Computed values

At the r2SCAN level, CoAl6Pb2 (space group P-62m) shows an average volume per atom of 19.5 Å³/atom.